Computed values

According to WC, ScAu$_{3}$ in Pmmn has a formation energy from the elements of -0.68 eV atom⁻¹.
At the PBEsol level, the (101) surface of AgAlSe2 in P42/m (12.9 Å film) shows a surface energy of 0.36 J m-2.
According to SevenNet-l3i5 (machine-learned potential), Ba$_{2}$Zn$_{2}$O$_{2}$SeTe in P3m1 has a formation energy from the elements of -1.67 eV atom⁻¹.
According to bond-order (force field), a (010) slab of CdZn$_{2}$Te$_{3}$ in Imm2 (thickness t = 19.7 Å) has a surface energy of 0.71 J m-2.
According to HISS, a (110) slab of Zr$_{2}$CoNiSb$_{2}$ in I$\bar{4}$2d (thickness t = 4.3 Å) has a near-Fermi-level density of states (DOS, window half-width ≈ 0.2 eV) of 1.129 states/eV per atom.
At the WC level, aluminum antimonide in Cm (remark: doubtful) shows a near-Fermi-level density of states (DOS, window half-width ≈ 0.2 eV) of 0.289 states/eV per atom.
According to r2SCAN, a neutral cobalt vacancy ($\mathrm{V_{Co}}$) (site 4 of 4) in Ta$_{2}$NbWCo$_{8}$ in P3m1 (simulation box of 36 atoms) has an avg. 1NN radial relaxation around the defect (+ outward, − inward) of -0.094 Å and a displacement d$_{max}$ of the most displaced host atom of 0.141 Å.
At the PBEsol level, a (110) slab of RuCo$_{2}$Al$_{3}$ in P4/mmm (thickness t = 4.1 Å) (remark: doubtful) shows a highest spin moment of any atom of 0.645 Bohr magnetons.
According to HSE06, Lu substituting for La in La3Pt4 in R-3 (1 in 12) has a near-Fermi-level density of states (DOS, window half-width ≈ 0.4 eV) of 0.402 states/eV per atom.
According to HSE06, Cs2RbScF6 in Fm-3m has an a-axis lattice constant of 9.451 Å, a calculated density of 4.015 g cm⁻³, an average nearest-neighbour interatomic distance of 2.357 Å and a shortest interatomic contact of 2.021 Å.
According to r2SCAN, Pt$_{2}$CuAl in P4/mmm has an a-axis lattice constant of 3.969 Å and a cell parameter along the c axis of 3.491 Å.
At the SevenNet-0 (machine-learned potential) level, copper substituting for iron ($\mathrm{Cu_{Fe}}$) (next to 8 Fe) in Fe$_{3}$Ge in Fm$\bar{3}$m (1/24 substitution) shows a substitution energy of 0.79 eV.
At the PBEsol level, a (100) slab of LaCo$_{2}$B$_{2}$ in I4/mmm (thickness t = 7.1 Å) shows a surface energy of 2.44 J m-2.
According to r2SCAN+rVV10, a (100) slab of ZrCoPt$_{2}$ in I4/mmm (thickness t = 3.9 Å) has a computed bandgap energy of 0.00 eV.
At the r2SCAN level, Ca$_{6}$Cu$_{2}$PdAu$_{3}$ in Cmmm shows an average nearest-neighbor distance around Cu (CN = 8) of 3.079 Å.
At the HSE06 level, AsNbO$_{4}$ in Pc shows a computed largest energy gap near the Fermi level of 3.229 eV and a computed HOMO-LUMO energy gap ΔE$_{HL}$ of 3.229 eV.
According to LDA, oxygen substituting for nitrogen ($\mathrm{O_{N}}$) in Ba$_{2}$IrGaN in P4/mmm (x_O = 25%) has a near-Fermi-level density of states (DOS, window half-width ≈ 0.4 eV) of 0.566 states/eV per atom.
At the PBEsol level, a neutral Ga-on-Al antisite in ScTiCu4GaAl in P4/mmm (32-atom cell) shows a near-Fermi-level density of states (DOS, window half-width ≈ 0.4 eV) of 0.315 states/eV per atom.
According to LAK, Se substituting for S (4-fold site) in YCuS2 in Pnma (1 in 16) has a computed largest energy gap near the Fermi level of 2.016 eV and a computed HOMO-LUMO energy gap ΔE$_{HL}$ of 2.016 eV.
At the r2SCAN+SOC level, a (001) slab of Ag$_{4}$Zn$_{2}$Ga$_{5}$ in C2/m (thickness t = 18.9 Å) (remark: doubtful: it includes the strain energy of another functional's geometry) shows a surface energy of 0.92 J m-2.
According to PBEsol, copper substituting for iron ($\mathrm{Cu_{Fe}}$) (site 2 of 4) in Fe$_{5}$Co$_{3}$B$_{8}$ in Cm (1/10 substitution) has an a-axis lattice constant of 10.37 Å, a lattice parameter b of 6.033 Å, a cell parameter along the c axis of 3.916 Å, a mean distance between the dopant and its 7 nearest neighbours of 2.160 Å and a ΔV/V (per-atom volumes) of 0.265 %.
At the HSE06 level, a neutral Ge vacancy in a sheet of GeSb2Te4 (28-atom cell) (remark: doubtful) shows a total spin moment m$_{s}$ of the cell of 0.500 Bohr magnetons and a highest spin moment of any atom of 0.045 Bohr magnetons.
At the MACE-MPA-0 (machine-learned potential) level, Mg substituting for Ti (next to 12 Mn and 4 Ti) in Ti3Mn8Ga in P3m1 (1 in 9) shows a substitution energy of 1.62 eV.
At the PBEsol level, neutral antisite tellurium on the lead sublattice ($\mathrm{Te_{Pb}}$) (next to 2 S and 4 Te) in Pb$_{2}$STe in P$\bar{1}$ (32-atom supercell, referenced to the pure elements) shows a formation energy of 1.45 eV.